DFT results

| crystal | symmetry | system | functional | remark | result |
|---|---|---|---|---|---|
| Nd3Cu4Sn4 | Immm | (011) surface | RPBE | - | oxygen adsorption energy calculated with the RPBE functional -0.593 eV; OOH adsorption energy (RPBE) 2.49 eV; energy of adsorption of O minus that of OOH using the Hammer–Hansen–Nørskov revised PBE (RPBE) functional -3.08 eV |
| AgLa2Se(111) surface | Cmcm | - | r2SCAN | - | surface energy σ 0.69 J/m² |
| Er4O4S3 | Amm2 | - | r2SCAN | 4f levels left out | calculated smallest valence-to-conduction band separation at the same k-point 2.33 eV |
| AgF6K3 | P21/c | - | r2SCAN | - | bulk modulus B0 38 GPa |
| AsSe3Tl | P21 | - | r²SCAN+rVV10 | - | formation enthalpy -0.20 eV/atom |
| Rb2Pb2Se3 | C2/c | - | r2SCAN | - | calculated band-gap energy 1.30 eV |
| C3Ta2Zr | P-3m1 | - | r2SCAN | - | G 216 GPa; tensile modulus 523 GPa |
| I6Na2Zr(0001) surface | R-3 | - | HSE06, as a correction to r²SCAN+rVV10 | - | HSE06 depth of the valence band maximum below the vacuum level 6.69 eV; HSE06 electron affinity of the most stable surface 4.16 eV |
| MoO6Sr4 | R-3c | - | r2SCAN | - | cell volume per atom 15.1 Å3/atom |
| CaPt2Zn4 | P42/mnm | - | r2SCAN | - | bulk modulus B0 104 GPa |
| Ga4AsP3 | Amm2 | - | r²SCAN+rVV10 | - | net magnetization 0.00 μB/atom |
| Hf2Ni2Si3 | Cmcm | - | r2SCAN | - | formation enthalpy -0.76 eV/atom |
| Al15C8S8Sb | C2 | - | r²SCANh | - | cell volume per atom 15.5 Å3/atom |
| CuHfPd | P4/nmm | - | r2SCAN | - | formation enthalpy -0.52 eV/atom |
| AgS24Ti48 | Pm | treated as non-magnetic | r2SCAN | - | calculated band-gap energy 0.00 eV |
| SnTeZr | P4/nmm | - | r2SCAN | - | bulk modulus B0 88 GPa |